Calculated properties

Calculations on AgBaMg in I4/mmm with LDA+SOC yield a density of electronic states g(E) within roughly 0.2 eV on either side of the Fermi level of 0.751 states/eV per atom.